Calculated properties

SiBrCH3* → CH3* + SiBr* on Mo(110); RPBE//rev-vdW-DF2; activation energy from the adsorbed reactant: 0.41 eV
the reaction Al(Me-amd)Cl* → AlCl* + Me-amd* on Al-terminated Ni2Al3(10-11), Me-amd: N,N'-dimethylacetamidinate; rev-vdW-DF2 (remark: this method missed its lab check); activation energy from the adsorbed reactant: 0.77 eV
reaction Al(Cp)* → Al* + (Cp)* on Al-terminated D023-ZrAl3(110); rev-vdW-DF2 (remark: this method missed its lab check); activation energy from the adsorbed reactant: 0.61 eV; apparent activation barrier, referenced to the gas-phase reactant: -1.18 eV
the reaction Ir(acac)3* → Ir(CH3C(O)CC(CH3)O)(acac)2* + H* on Ir(111) precovered with 3.7 CH3 per nm², 1.61 nm² cell, acac: acetylacetonate; optB88-vdW//rev-vdW-DF2 (remark: the same calculation in rev-vdW-DF2 missed its lab check on clean surfaces' barriers); activation energy from the adsorbed reactant: 0.50 eV; change in apparent activation energy relative to the clean surface, both measured from the gas phase: 0.61 eV
reaction Hf(cyclo[CCHCHCHCH])(Cp)* → Hf(cyclo[CCHCHCHCH])* + (Cp)* on Hf/N-terminated HfN(100); optB88-vdW//rev-vdW-DF2 (remark: the same calculation in rev-vdW-DF2 missed its lab check; DFT didn't follow the whole path); activation energy from the adsorbed reactant: 1.25 eV
splitting of adsorbed SiH2Br into adsorbed SiHBr and one hydrogen adatom on the silicon-terminated (210) face of HfSi (axis lengths b < c < a); optB88-vdW//rev-vdW-DF2 (remark: the same calculation in rev-vdW-DF2 missed its lab check); activation energy from the adsorbed reactant: 0.44 eV
the reaction SiClI2* → SiI2* + Cl* on Si-terminated C49-TiSi2(021) (axes a < c < b); rev-vdW-DF2 (remark: this method missed its lab check; the surface itself rearranges; an adsorbate has partly split); activation energy from the adsorbed reactant: 0.54 eV
reaction Al(CH3)2Cl* → Al(CH3)2* + Cl* on Al-terminated RuAl(100) precovered with 1.9 tmm per nm², 1.07 nm² cell, tmm: trimethylenemethane; optB88-vdW//rev-vdW-DF2 (remark: the same calculation in rev-vdW-DF2 missed its lab check on clean surfaces' barriers; the barrier may be too high, as the path starts above the reactants' lowest state; the program warned about an electronic state); activation energy from the adsorbed reactant: 0.74 eV; apparent activation barrier, referenced to the gas-phase reactant: -1.10 eV; change in apparent activation energy relative to the clean surface, both measured from the gas phase: 0.18 eV
elementary step HBr* → Br* + H* on the (111) surface of Al3Sc terminated by both Al and Sc, pre-covered with 8.6 Br per nm², cell cross-section 1.16 nm^2; rev-vdW-DF2 (remark: this method missed its lab check on clean surfaces' barriers; the barrier may be too low, as DFT didn't follow the whole path); activation energy from the adsorbed reactant: 0.69 eV; activation barrier for the back reaction starting from separately adsorbed products: 1.25 eV; apparent activation barrier, referenced to the gas-phase reactant: 0.48 eV
the reaction Rh(acac)(cod)* → Rh(cyclo[CH2CH2CHCHCH2CHCHCH])(acac)* + H* on Rh(111) precovered with 5.1 O per nm², 1.57 nm² cell, acac: acetylacetonate, cod: 1,5-cyclooctadiene; rev-vdW-DF2 (remark: this method missed its lab check on clean surfaces' barriers); activation energy from the adsorbed reactant: 0.93 eV; change in apparent activation energy relative to the clean surface, both measured from the gas phase: 1.00 eV
elementary step Al(CH3)2Cl* → Al(CH3)2* + Cl* on NiAl(110) (Al/Ni termination, CH2CHCH2 precoverage 3.2 nm⁻²), cell cross-section 0.94 nm^2; r2SCAN+rVV10//rev-vdW-DF2 (remark: the same calculation in rev-vdW-DF2 missed its lab check on clean surfaces' barriers; the saddle has no imaginary mode on a rigid slab); activation energy from the adsorbed reactant: 0.55 eV; apparent activation barrier, referenced to the gas-phase reactant: -0.85 eV; change in apparent activation energy relative to the clean surface, both measured from the gas phase: 0.31 eV
dissociation of adsorbed CH3CH into adsorbed CH3 and CH on the (101) surface of θ-CuAl2, Al/Cu-terminated; r2SCAN+rVV10//rev-vdW-DF2 (remark: the same calculation in rev-vdW-DF2 missed its lab check; the surface itself rearranges); activation energy from the adsorbed reactant: 1.74 eV